First-principles data

ωB97M-V/C-PCM//B3LYP-D4 predicts that the H3PO4-promoted aqueous hydrolysis of the Si-Si bond of Si(SiH3)2(OH)-SiH3 (Si cluster model) (1 M etchant, +3 explicit H2O, direct reaction, no adduct formed) (remark: this method missed its lab check; the change with temperature is unreliable) has a log10 of the Eyring rate constant per bond (s⁻¹) at 80 °C and 1 M etchant of -8.0 and a log10 of the Eyring rate constant per bond (s⁻¹) at 160 °C and 1 M etchant of -6.1.

LC-ωPBE-D3(BJ)/SMD//B3LYP-D4 predicts that HF2⁻ attack on a Si(OH)3-NHSi(CH3)3 cluster representing SiCN with Si–N bond rupture in aqueous medium (explicit solvation by 3 further H2O, 1 mol dm⁻³ etchant, by an associative mechanism) (remark: this method missed its lab check; the change with temperature is unreliable; ωB97M-V's Si-N barriers are far below those from measured etch rates) has a log10 of the Eyring rate constant per bond (s⁻¹) at 80 °C and 1 M etchant of 4.0.